Relaxed structures from a DFT study of these cases:
- a Ga dangling bond (backed by three N) with added OH near the interface of Si3N4 on the polar faces of Al0.25Ga0.75N
- a Ga dangling bond (backed by three N) near the interface of Si3N4 on the polar faces of Al0.25Ga0.75N

They can include metastable forms and reference structures, such as a clean host or a free molecule. Learned potentials proposed many of the starting structures, and made any amorphous part.

A periodic cell (Al20Ga55H21N146OSi50), relaxed in r2SCAN:
293
Lattice="11.4786 0 0 -0.4415 11.4701 0 -0.3003 -0.2072 23.7841" pbc="T T T"
H 7.274 10.325 0.017
N 10.197 1.203 0.475
N 0.041 6.634 0.542
N 9.174 4.41 0.681
N 6.991 1.984 0.782
N 3.831 2.718 0.836
N 0.748 3.525 0.841
N 6.091 5.03 0.768
N 2.126 8.901 0.835
N 10.563 9.684 0.815
N 4.304 11.082 0.778
N 1.636 0.42 0.944
N 3.102 5.808 0.943
N 8.304 7.374 0.916
N 5.244 8.045 0.904
N 7.469 10.427 1.003
Ga 8.742 2.501 1.239
Ga 10.14 7.861 1.327
Al 9.25 10.972 1.308
Ga 6.536 0.281 1.42
Ga 3.36 0.897 1.434
Al 0.405 1.682 1.352
Ga 5.688 3.192 1.393
Ga 10.95 4.876 1.398
Ga 7.836 5.575 1.443
Al 4.765 6.272 1.444
Ga 1.791 7.052 1.368
Al 0.84 10.191 1.406
Ga 2.579 4.1 1.453
Ga 6.987 8.636 1.535
Ga 3.902 9.333 1.49
N 8.793 2.519 3.248
N 9.23 10.941 3.226
N 0.36 1.758 3.269
N 10.966 4.85 3.31
N 10.105 7.846 3.287
N 0.863 10.079 3.318
N 6.529 0.21 3.368
N 3.493 0.958 3.382
N 5.664 3.325 3.353
N 2.578 4.06 3.401
N 7.828 5.551 3.365
N 4.827 6.332 3.366
N 1.737 7.116 3.366
N 6.95 8.616 3.444
N 3.899 9.323 3.416
Ga 1.686 0.449 3.913
Ga 10.099 1.245 3.936
Ga 7 2.018 3.924
Ga 9.204 4.29 3.948
Al 3.044 5.834 3.918
Ga 10.549 9.652 3.923
Ga 3.905 2.758 3.982
Ga 0.806 3.522 3.96
Al 6.09 5.061 3.968
Ga -0.031 6.614 3.987
Ga 8.335 7.346 3.971
Al 5.22 8.081 4.006
Al 2.139 8.859 3.989
Ga 7.459 10.437 3.961
Ga 4.346 11.147 4.028
N 3.002 5.85 5.844
N 1.696 0.465 5.889
N 10.1 1.232 5.888
N 6.993 1.963 5.894
N 3.9 2.757 5.927
N 0.777 3.55 5.916
N 9.257 4.304 5.898
N 6.111 5.048 5.853
N -0.027 6.563 5.939
N 8.341 7.364 5.907
N 5.197 8.132 5.886
N 2.167 8.855 5.891
N 10.54 9.655 5.875
N 7.429 10.458 5.913
N 4.374 11.133 5.982
Al 6.557 0.218 6.519
Ga 0.386 1.744 6.55
Ga 8.766 2.504 6.51
Ga 5.677 3.264 6.525
Ga 2.571 4.059 6.515
Al 10.986 4.807 6.519
Ga 7.879 5.562 6.493
Ga 4.778 6.323 6.513
Al 1.725 7.099 6.489
Ga 10.118 7.878 6.529
Ga 6.982 8.646 6.497
Al 3.898 9.365 6.512
Ga 0.834 10.147 6.54
Ga 9.216 10.92 6.537
Ga 3.458 0.97 6.553
N 6.552 0.219 8.422
N 10.997 4.797 8.416
N 7.835 5.559 8.428
N 1.731 7.102 8.38
N 6.952 8.628 8.441
N 3.928 9.326 8.4
N 3.429 1.009 8.525
N 0.418 1.708 8.521
N 8.763 2.506 8.452
N 5.643 3.29 8.482
N 2.613 4.017 8.476
N 4.832 6.317 8.472
N 10.113 7.916 8.471
N 0.85 10.193 8.514
N 9.221 10.919 8.488
Ga 9.205 4.316 9.029
Al 6.116 5.039 9.046
Ga -0.034 6.608 9.028
Ga 8.322 7.364 9.014
Al 5.231 8.091 9.024
Ga 4.33 11.128 9.028
Al 1.712 0.457 9.141
Ga 10.09 1.239 9.11
Ga 6.987 2.001 9.092
Al 3.91 2.779 9.079
Ga 0.846 3.524 9.13
Ga 3.025 5.822 9.092
Ga 2.161 8.863 9.107
Ga 7.439 10.408 9.078
Ga 10.563 9.697 9.189
N 6.138 5.009 10.937
N 8.353 7.386 10.921
N 5.22 8.089 10.909
N 3.916 2.79 10.984
N 9.201 4.317 10.951
N 2.967 5.848 11.041
N -0.01 6.649 10.951
N 7.446 10.407 11.035
N 4.281 11.046 10.969
N 1.694 0.462 11.074
N 10.075 1.299 11.054
N 7.044 1.978 11.063
N 0.823 3.5 11.13
N 2.189 8.818 11.078
N 10.568 9.764 11.213
Ga 3.499 0.987 11.51
Ga 10.971 4.874 11.532
Ga 6.484 0.156 11.589
Al 8.792 2.583 11.584
Ga 5.689 3.244 11.642
Ga 7.869 5.626 11.583
Ga 4.791 6.274 11.558
Ga 10.104 7.907 11.607
Ga 6.991 8.598 11.567
Al 3.943 9.268 11.601
Al 0.355 1.714 11.652
Al 1.674 7.083 11.681
Ga 2.599 4.067 11.794
Ga 9.131 11.033 11.775
Ga 0.949 10.125 11.857
H 0.258 1.489 13.226
N 6.084 -0.088 13.401
O 3.791 1.11 13.423
N 8.945 2.951 13.387
N 6.977 8.271 13.448
N 10.802 5.21 13.458
N 8.082 5.776 13.495
N 5.003 6.101 13.454
N 9.992 7.828 13.499
N 1.387 7.2 13.55
N 4.067 8.687 13.551
N 5.543 3.134 13.694
N 2.934 4.277 13.667
N 9.003 0 13.804
H 3.387 0.284 13.752
N 1.633 9.901 13.826
H -0.013 4.541 13.883
Si 9.149 4.569 13.936
H 4.31 9.618 13.934
H 6.51 3.336 13.962
Si 8.395 7.419 14.009
Si 5.491 7.605 14.046
Si -0.214 6.853 14.124
Si 4.548 4.641 14.206
Si 5.4 1.259 14.329
H 0.43 2.643 14.302
Si 2.402 8.367 14.322
H 9.299 10.979 14.357
Si 6.927 11.199 14.492
Si 8.781 1.729 14.569
N 0.535 3.381 15.01
N 7.184 1.385 15.088
Si 2.161 3.885 15.132
Si 0.883 10.609 15.132
N 1.498 0.809 15.411
N 10.658 10.634 15.541
N 9.193 4.326 15.604
N 3.348 2.731 15.741
N 8.46 7.86 15.716
N 4.61 0.414 15.795
N 10.057 1.832 15.775
N 5.685 7.65 15.758
N 6.576 10.178 15.797
N 4.701 4.824 15.942
N -0.388 6.795 15.875
Si 10.597 3.45 16.032
N 2.809 8.055 16.007
Si -0.139 0.802 16.144
Si 2.996 1.174 16.192
H 9.035 5.119 16.211
N 1.941 5.248 16.253
Si 7.029 8.593 16.297
Si 4.533 3.337 16.844
Si 9.798 7.585 16.755
Si 4.37 7.923 16.756
N 1.276 10.015 16.763
Si 5.253 10.856 16.788
H 6.375 2.019 16.883
Si 0.491 5.747 17.01
Si 3.438 5.387 17.054
Si -0.376 10.194 17.165
N 4.246 9.559 17.414
N 11.06 4.204 17.472
Si 2.508 9.162 17.464
N 5.685 2.342 17.572
H 6.802 6.043 17.697
N 2.566 1.353 17.829
N 10.291 8.912 17.805
N -0.167 0.311 17.869
N 9.391 6.433 17.945
N 6.853 0.114 18.037
N 4.047 6.695 17.953
N 7.081 8.761 18.013
N 3.496 4.006 18.068
H 1.99 0.63 18.232
N 0.599 6.742 18.448
H 8.749 2.134 18.486
Si 7.92 5.99 18.651
Si 7.366 10.353 18.74
Si 2.659 2.744 18.81
Si 10.053 3.882 18.914
Si 5.922 1.273 19.006
N 9.63 2.201 18.991
N 8.347 4.426 19.198
Si 10.559 6.51 19.229
N 2.098 8.846 19.199
Si 10.347 0.68 19.288
N 8.969 10.665 19.377
Si 10.103 9.293 19.508
Si 6.493 8.12 19.576
Si 4.265 6.275 19.678
N 4.972 -0.056 19.814
N 1.277 3.03 19.831
Si 1.598 7.266 19.8
N 10.917 4.977 19.939
N 3.784 2.316 20.009
N 5.42 4.905 20.026
N 2.556 5.858 20.137
N 7.492 6.859 20.107
N 4.885 7.92 20.13
N 6.387 2.479 20.227
N 9.895 7.766 20.179
N 6.63 9.75 20.177
Si 7.103 4.045 20.295
N 2.133 0.316 20.381
Si 1.711 10.062 20.445
Si 1.113 4.655 20.476
N -0.035 9.886 20.462
Si 4.887 3.374 20.617
Si 3.767 0.747 20.656
Si 4.776 9.737 20.659
Si 1.119 1.597 20.916
N 10.979 0.934 21.005
H -0.395 10.701 20.977
Si 8.688 7.372 21.327
N 0.701 7.37 21.423
H 0.159 8.234 21.381
N 3.134 9.876 21.537
Si 7.255 10.093 21.774
N 8.361 0.283 22.02
N 7.346 4.319 22.036
N 0.768 4.832 22.19
N 9.541 6.031 22.223
N 8.202 8.746 22.18
N 4.068 0.943 22.337
N 4.508 3.651 22.277
N 5.527 10.148 22.265
H 7.557 0.826 22.358
Si 9.801 1.258 22.376
N 1.662 2.298 22.402
N 10.104 3.037 22.381
H 5.475 6.146 22.397
Si -0.168 6.245 22.505
Si 8.954 4.405 22.689
Si 5.765 4.754 22.797
Si 4.047 10.829 22.812
Si 3.42 2.416 22.898
Si 0.365 3.352 22.901
H 1.902 8.674 23.597
H 10.21 9.453 23.574
H 7.947 7.326 23.689
H 4.973 7.898 23.667

A periodic cell (Al20Ga55H21N146OSi50), relaxed in r2SCAN:
293
Lattice="11.4786 0 0 -0.4415 11.4701 0 -0.3003 -0.2072 23.7841" pbc="T T T"
H 7.269 10.328 0.016
N 10.195 1.204 0.474
N 0.04 6.635 0.539
N 9.173 4.411 0.679
N 6.989 1.984 0.781
N 3.83 2.718 0.834
N 0.748 3.525 0.839
N 6.09 5.031 0.766
N 2.124 8.902 0.834
N 10.562 9.685 0.814
N 4.303 11.083 0.777
N 1.635 0.421 0.943
N 3.1 5.809 0.942
N 8.303 7.375 0.914
N 5.242 8.046 0.903
N 7.467 10.428 1.001
Ga 8.741 2.502 1.237
Ga 10.139 7.862 1.324
Al 9.248 10.972 1.306
Ga 6.535 0.282 1.419
Ga 3.359 0.898 1.433
Al 0.403 1.683 1.351
Ga 5.687 3.193 1.392
Ga 10.95 4.877 1.396
Ga 7.835 5.576 1.44
Al 4.763 6.273 1.443
Ga 1.79 7.053 1.367
Al 0.839 10.192 1.405
Ga 2.577 4.101 1.451
Ga 6.986 8.637 1.534
Ga 3.901 9.334 1.49
N 8.79 2.52 3.247
N 9.228 10.942 3.225
N 0.358 1.76 3.267
N 10.964 4.851 3.308
N 10.103 7.848 3.285
N 0.861 10.081 3.317
N 6.527 0.211 3.367
N 3.491 0.959 3.38
N 5.662 3.326 3.352
N 2.575 4.061 3.4
N 7.825 5.552 3.363
N 4.824 6.334 3.365
N 1.735 7.118 3.365
N 6.948 8.618 3.443
N 3.897 9.325 3.415
Ga 1.684 0.45 3.913
Ga 10.097 1.246 3.935
Ga 6.998 2.019 3.923
Ga 9.202 4.291 3.946
Al 3.042 5.835 3.916
Ga 10.547 9.654 3.922
Ga 3.903 2.759 3.981
Ga 0.804 3.523 3.959
Al 6.088 5.063 3.966
Ga -0.033 6.615 3.985
Ga 8.333 7.348 3.969
Al 5.217 8.083 4.006
Al 2.136 8.861 3.989
Ga 7.456 10.438 3.961
Ga 4.344 11.148 4.028
N 2.999 5.852 5.843
N 1.694 0.466 5.888
N 10.097 1.233 5.888
N 6.99 1.964 5.894
N 3.897 2.758 5.926
N 0.774 3.55 5.915
N 9.253 4.306 5.896
N 6.108 5.051 5.852
N -0.03 6.565 5.937
N 8.337 7.366 5.906
N 5.193 8.135 5.885
N 2.164 8.858 5.891
N 10.537 9.657 5.874
N 7.425 10.46 5.913
N 4.37 11.135 5.982
Al 6.552 0.22 6.521
Ga 0.384 1.744 6.55
Ga 8.763 2.505 6.508
Ga 5.675 3.267 6.524
Ga 2.569 4.06 6.512
Al 10.982 4.809 6.516
Ga 7.875 5.564 6.491
Ga 4.775 6.326 6.511
Al 1.721 7.102 6.487
Ga 10.114 7.88 6.527
Ga 6.978 8.649 6.498
Al 3.894 9.369 6.514
Ga 0.831 10.149 6.542
Ga 9.213 10.921 6.536
Ga 3.454 0.971 6.555
N 6.545 0.222 8.425
N 10.992 4.799 8.412
N 7.83 5.561 8.427
N 1.727 7.105 8.377
N 6.947 8.631 8.441
N 3.923 9.331 8.404
N 3.426 1.011 8.526
N 0.416 1.708 8.523
N 8.759 2.507 8.451
N 5.64 3.294 8.48
N 2.611 4.018 8.474
N 4.828 6.322 8.471
N 10.108 7.919 8.469
N 0.847 10.196 8.517
N 9.217 10.921 8.488
Ga 9.2 4.318 9.025
Al 6.111 5.043 9.046
Ga -0.038 6.61 9.024
Ga 8.317 7.367 9.012
Al 5.225 8.096 9.026
Ga 4.322 11.133 9.036
Ga 10.086 1.24 9.109
Ga 6.982 2.004 9.092
Al 3.908 2.779 9.079
Ga 0.841 3.526 9.122
Ga 3.022 5.825 9.083
Ga 2.155 8.865 9.111
Ga 7.434 10.411 9.078
Al 1.711 0.459 9.15
Ga 10.56 9.699 9.191
N 9.195 4.317 10.948
N 6.131 5.018 10.936
N -0.016 6.65 10.947
N 8.347 7.39 10.92
N 5.211 8.096 10.912
N 3.917 2.789 10.98
N 2.964 5.853 11.034
N 7.439 10.411 11.035
N 4.276 11.048 10.982
N 1.695 0.462 11.088
N 10.073 1.3 11.054
N 7.04 1.983 11.063
N 0.818 3.504 11.121
N 2.182 8.816 11.08
N 10.562 9.765 11.212
Ga 3.502 0.972 11.542
Ga 10.964 4.875 11.525
Ga 6.482 0.163 11.592
Al 0.353 1.718 11.647
Al 8.788 2.583 11.582
Ga 7.864 5.629 11.58
Ga 4.785 6.282 11.556
Ga 10.098 7.909 11.604
Ga 6.984 8.601 11.566
Al 3.932 9.272 11.613
Ga 5.691 3.253 11.651
Al 1.668 7.081 11.676
Ga 2.599 4.076 11.76
Ga 9.128 11.032 11.771
Ga 0.943 10.119 11.879
H 0.262 1.521 13.225
N 6.067 -0.075 13.401
O 3.859 1.304 13.428
N 8.943 2.947 13.385
N 6.969 8.272 13.447
N 10.79 5.203 13.451
N 8.07 5.772 13.494
N 4.962 6.124 13.458
N 1.395 7.148 13.549
N 9.988 7.818 13.495
H 3.427 2.167 13.626
N 4.048 8.701 13.558
N 5.613 3.197 13.708
N 2.973 4.168 13.654
N 8.998 -0.005 13.799
N 1.56 9.834 13.819
H -0.023 4.534 13.872
Si 9.142 4.566 13.933
H 4.259 9.638 13.944
H 6.576 3.42 13.971
Si 8.388 7.415 14.007
Si 5.475 7.625 14.047
Si -0.218 6.842 14.117
Si 4.58 4.647 14.208
Si 5.425 1.272 14.342
H 0.434 2.652 14.298
Si 2.379 8.348 14.32
H 9.291 10.971 14.354
Si 6.92 11.194 14.487
Si 8.786 1.723 14.565
N 0.539 3.39 15.007
N 7.191 1.381 15.09
Si 2.164 3.886 15.143
Si 0.884 10.61 15.115
N 1.503 0.811 15.394
N 10.657 10.641 15.537
N 9.191 4.326 15.601
N 3.35 2.72 15.745
N 8.458 7.857 15.714
N 4.63 0.422 15.804
N 10.064 1.834 15.766
N 5.681 7.651 15.757
N 6.577 10.176 15.795
N 4.701 4.822 15.943
N -0.388 6.791 15.869
Si 10.597 3.452 16.028
N 2.801 8.049 16.009
Si -0.131 0.805 16.138
Si 3.007 1.15 16.179
H 9.033 5.12 16.207
N 1.948 5.252 16.245
Si 7.027 8.591 16.296
Si 9.799 7.585 16.75
Si 4.538 3.332 16.846
Si 4.365 7.924 16.755
N 1.28 10.027 16.756
Si 5.256 10.857 16.788
H 6.386 2.026 16.889
Si 0.492 5.748 17.005
Si 3.444 5.386 17.056
Si -0.373 10.198 17.157
N 4.244 9.559 17.41
N 11.064 4.205 17.468
Si 2.505 9.166 17.457
N 5.698 2.351 17.577
H 6.805 6.043 17.694
N 2.573 1.343 17.82
N 10.297 8.913 17.798
N -0.163 0.313 17.865
N 9.393 6.433 17.941
N 6.857 0.114 18.038
N 4.05 6.693 17.954
N 7.082 8.76 18.012
N 3.492 4.001 18.062
H 2.006 0.618 18.23
N 0.602 6.74 18.443
H 8.745 2.134 18.494
Si 7.923 5.99 18.649
Si 7.37 10.352 18.739
Si 2.66 2.735 18.803
Si 10.055 3.882 18.91
Si 5.926 1.273 19.007
N 9.632 2.202 18.988
N 8.349 4.426 19.196
Si 10.562 6.509 19.224
N 2.098 8.846 19.195
Si 10.351 0.68 19.283
N 8.973 10.664 19.373
Si 10.107 9.292 19.502
Si 6.495 8.12 19.574
Si 4.267 6.275 19.678
N 4.975 -0.057 19.813
N 1.28 3.027 19.826
Si 1.6 7.265 19.796
N 10.921 4.976 19.935
N 3.787 2.313 20.003
N 5.42 4.904 20.023
N 2.558 5.857 20.133
N 7.494 6.858 20.104
N 4.887 7.919 20.129
N 6.39 2.478 20.23
N 9.898 7.766 20.174
N 6.633 9.748 20.177
Si 7.104 4.045 20.294
N 2.135 0.315 20.378
Si 1.713 10.061 20.442
Si 1.116 4.653 20.472
N -0.033 9.886 20.46
Si 4.888 3.372 20.615
Si 3.769 0.746 20.654
Si 4.778 9.737 20.658
Si 1.12 1.595 20.913
N 10.98 0.934 21.003
H -0.394 10.699 20.974
Si 8.691 7.371 21.323
N 0.702 7.369 21.419
H 0.161 8.233 21.377
N 3.136 9.875 21.534
Si 7.258 10.091 21.773
N 8.362 0.282 22.017
N 7.346 4.321 22.034
N 0.769 4.83 22.186
N 9.543 6.03 22.219
N 8.205 8.745 22.179
N 4.069 0.943 22.335
N 4.508 3.65 22.274
N 5.528 10.147 22.265
H 7.557 0.826 22.351
Si 9.802 1.257 22.373
N 1.662 2.297 22.399
N 10.104 3.037 22.379
H 5.474 6.146 22.394
Si -0.166 6.244 22.501
Si 8.955 4.406 22.687
Si 5.764 4.754 22.795
Si 4.048 10.829 22.81
Si 3.42 2.416 22.896
Si 0.366 3.351 22.898
H 1.901 8.675 23.596
H 10.208 9.454 23.573
H 7.946 7.328 23.687
H 4.971 7.899 23.666

A periodic cell (Al20Ga55H21N146OSi50), relaxed in HSE06:
293
Lattice="11.4786 0 0 -0.4415 11.4701 0 -0.3003 -0.2072 23.7841" pbc="T T T"
H 7.297 10.324 0.019
N 10.199 1.204 0.474
N 0.04 6.635 0.533
N 9.175 4.411 0.677
N 6.993 1.983 0.802
N 3.832 2.717 0.831
N 0.751 3.526 0.836
N 6.092 5.03 0.763
N 2.125 8.904 0.844
N 10.565 9.685 0.826
N 4.307 11.078 0.771
N 8.307 7.376 0.917
N 5.245 8.045 0.912
N 1.638 0.42 0.959
N 3.101 5.81 0.963
N 7.473 10.424 1.006
Ga 8.746 2.501 1.24
Ga 10.142 7.862 1.331
Al 9.253 10.973 1.317
Ga 6.539 0.277 1.42
Ga 3.366 0.896 1.433
Al 0.406 1.682 1.355
Ga 5.688 3.195 1.393
Ga 10.952 4.876 1.391
Ga 7.836 5.577 1.438
Al 4.766 6.271 1.45
Ga 1.788 7.054 1.37
Al 0.84 10.193 1.422
Ga 2.58 4.097 1.454
Ga 6.989 8.635 1.541
Ga 3.902 9.332 1.494
N 9.23 10.941 3.234
N 0.36 1.761 3.272
N 8.795 2.52 3.25
N 10.966 4.852 3.305
N 10.105 7.846 3.291
N 0.863 10.08 3.329
N 6.529 0.208 3.37
N 3.497 0.959 3.382
N 5.664 3.326 3.354
N 2.577 4.058 3.403
N 7.829 5.552 3.363
N 4.829 6.333 3.371
N 1.734 7.117 3.368
N 6.951 8.617 3.449
N 3.9 9.325 3.42
Ga 1.689 0.451 3.912
Ga 10.1 1.247 3.938
Ga 7.001 2.018 3.921
Ga 9.205 4.291 3.947
Al 3.044 5.835 3.913
Ga 10.549 9.651 3.928
Ga 3.906 2.76 3.984
Ga 0.804 3.526 3.96
Al 6.092 5.061 3.97
Ga -0.031 6.612 3.989
Ga 8.333 7.346 3.974
Al 5.219 8.082 4.01
Al 2.141 8.858 3.994
Ga 7.457 10.438 3.965
Ga 4.348 11.147 4.032
N 3.002 5.85 5.843
N 1.698 0.466 5.89
N 10.1 1.232 5.891
N 6.993 1.963 5.894
N 3.899 2.756 5.928
N 0.777 3.55 5.916
N 9.255 4.304 5.897
N 6.111 5.049 5.855
N -0.029 6.564 5.94
N 8.339 7.365 5.91
N 5.197 8.133 5.889
N 2.167 8.857 5.896
N 10.539 9.655 5.88
N 7.428 10.459 5.917
N 4.372 11.134 5.985
Al 6.555 0.218 6.524
Ga 8.765 2.503 6.509
Ga 5.676 3.265 6.524
Ga 2.571 4.059 6.512
Al 10.985 4.807 6.519
Ga 7.878 5.563 6.494
Ga 4.777 6.325 6.51
Al 1.725 7.099 6.487
Ga 10.116 7.879 6.531
Ga 6.98 8.648 6.5
Al 3.898 9.367 6.516
Ga 0.834 10.15 6.543
Ga 9.215 10.921 6.54
Ga 3.456 0.97 6.557
Ga 0.386 1.743 6.55
N 6.547 0.221 8.428
N 10.994 4.797 8.415
N 7.833 5.559 8.429
N 1.729 7.103 8.379
N 6.949 8.63 8.444
N 3.926 9.33 8.406
N 3.429 1.008 8.527
N 0.418 1.706 8.523
N 8.761 2.506 8.452
N 5.642 3.293 8.481
N 2.613 4.018 8.473
N 4.829 6.321 8.47
N 10.109 7.917 8.473
N 0.849 10.195 8.517
N 9.218 10.919 8.491
Ga 9.201 4.314 9.026
Al 6.113 5.041 9.047
Ga -0.037 6.609 9.024
Ga 8.318 7.364 9.015
Al 5.227 8.093 9.026
Ga 4.325 11.131 9.036
Al 1.714 0.457 9.15
Ga 10.088 1.239 9.108
Ga 6.985 2.004 9.092
Al 3.909 2.778 9.08
Ga 0.845 3.523 9.12
Ga 3.024 5.824 9.084
Ga 2.158 8.863 9.108
Ga 7.435 10.41 9.08
Ga 10.562 9.698 9.193
N 9.198 4.316 10.949
N 6.132 5.015 10.938
N -0.016 6.648 10.948
N 8.347 7.387 10.922
N 5.213 8.092 10.914
N 3.918 2.787 10.981
N 2.965 5.851 11.035
N 7.441 10.409 11.039
N 4.278 11.046 10.983
N 1.698 0.458 11.086
N 10.074 1.297 11.052
N 7.041 1.981 11.062
N 0.822 3.504 11.116
N 2.182 8.815 11.077
N 10.562 9.763 11.214
Ga 3.504 0.97 11.542
Ga 10.967 4.872 11.525
Ga 6.484 0.161 11.594
Al 0.356 1.718 11.64
Al 8.79 2.581 11.58
Ga 7.866 5.626 11.58
Ga 4.786 6.279 11.558
Ga 10.099 7.906 11.606
Ga 6.985 8.598 11.568
Al 3.932 9.267 11.608
Ga 5.692 3.25 11.651
Al 1.668 7.081 11.676
Ga 2.601 4.074 11.759
Ga 9.129 11.033 11.771
Ga 0.944 10.117 11.876
H 0.273 1.517 13.218
N 6.071 -0.066 13.404
O 3.866 1.309 13.427
N 8.945 2.946 13.382
N 6.967 8.261 13.449
N 10.795 5.198 13.451
N 8.074 5.765 13.492
N 4.965 6.113 13.459
N 1.39 7.152 13.549
N 9.984 7.809 13.496
H 3.437 2.167 13.636
N 4.047 8.693 13.556
N 5.611 3.191 13.713
N 2.971 4.167 13.656
N 8.997 0.002 13.804
N 1.56 9.833 13.819
H -0.023 4.531 13.878
Si 9.149 4.562 13.927
H 4.263 9.627 13.938
H 6.571 3.414 13.977
Si 8.386 7.406 14.008
Si 5.473 7.615 14.045
Si -0.221 6.838 14.115
Si 4.575 4.639 14.211
Si 5.427 1.28 14.344
H 0.441 2.65 14.309
Si 2.377 8.349 14.318
H 9.29 10.982 14.36
Si 6.918 11.204 14.492
Si 8.789 1.726 14.567
N 0.544 3.389 15.013
N 7.193 1.385 15.094
Si 2.167 3.891 15.147
Si 0.888 10.609 15.117
N 1.507 0.809 15.397
N 10.663 10.645 15.536
N 9.196 4.321 15.595
N 3.352 2.723 15.742
N 8.455 7.852 15.714
N 4.633 0.431 15.805
N 10.072 1.835 15.764
N 5.679 7.651 15.755
N 6.577 10.179 15.794
N 4.691 4.82 15.945
N -0.393 6.786 15.866
Si 10.6 3.453 16.025
N 2.802 8.051 16.008
Si -0.124 0.805 16.137
Si 3.011 1.152 16.18
H 9.035 5.112 16.201
N 1.943 5.251 16.252
Si 7.025 8.592 16.29
Si 9.798 7.582 16.748
Si 4.532 3.332 16.848
Si 4.366 7.927 16.752
N 1.28 10.026 16.754
Si 5.257 10.86 16.787
H 6.372 2.014 16.887
Si 0.482 5.746 17.005
Si 3.438 5.387 17.058
Si -0.372 10.198 17.155
N 4.241 9.561 17.401
N 11.057 4.21 17.466
Si 2.506 9.163 17.45
N 5.687 2.344 17.575
H 6.804 6.051 17.699
N 2.569 1.351 17.817
N 10.297 8.911 17.792
N -0.162 0.312 17.862
N 9.396 6.431 17.942
N 6.846 0.115 18.038
N 4.047 6.696 17.951
N 7.079 8.763 18.008
N 3.495 4.003 18.067
H 1.995 0.628 18.221
N 0.599 6.742 18.439
H 8.744 2.142 18.515
Si 7.926 5.994 18.651
Si 7.365 10.355 18.732
Si 2.665 2.734 18.807
Si 10.057 3.889 18.908
Si 5.913 1.277 19.006
N 9.642 2.208 18.985
N 8.351 4.431 19.2
Si 10.563 6.513 19.226
N 2.1 8.844 19.187
Si 10.355 0.683 19.281
N 8.971 10.668 19.362
Si 10.104 9.296 19.491
Si 6.495 8.122 19.569
Si 4.266 6.278 19.673
N 4.978 -0.058 19.813
N 1.288 3.033 19.829
Si 1.597 7.264 19.786
N 10.925 4.98 19.933
N 3.795 2.304 20
N 5.418 4.908 20.031
N 2.556 5.86 20.128
N 7.493 6.86 20.103
N 4.888 7.923 20.122
N 6.389 2.487 20.221
N 9.893 7.773 20.171
N 6.634 9.75 20.171
Si 7.1 4.056 20.293
N 2.134 0.317 20.371
N -0.03 9.889 20.442
Si 1.715 10.062 20.428
Si 1.119 4.66 20.47
Si 4.89 3.369 20.615
Si 3.768 0.736 20.656
Si 4.781 9.743 20.65
Si 1.124 1.6 20.91
N 10.985 0.934 21.002
H -0.388 10.701 20.957
Si 8.687 7.373 21.319
H 0.146 8.222 21.348
N 0.692 7.362 21.4
N 3.14 9.888 21.52
Si 7.259 10.088 21.767
N 8.372 0.273 22.023
N 7.346 4.322 22.033
N 0.768 4.83 22.184
N 9.541 6.029 22.214
N 8.196 8.739 22.178
H 7.566 0.822 22.339
N 4.066 0.94 22.335
N 4.509 3.645 22.273
N 5.53 10.148 22.255
Si 9.809 1.254 22.377
N 1.664 2.298 22.398
N 10.106 3.033 22.384
H 5.465 6.141 22.394
Si -0.172 6.24 22.492
Si 8.956 4.405 22.686
Si 5.763 4.751 22.791
Si 4.051 10.828 22.804
Si 3.42 2.413 22.893
Si 0.365 3.35 22.896
H 1.894 8.686 23.608
H 10.217 9.461 23.588
H 7.955 7.335 23.692
H 4.975 7.891 23.678
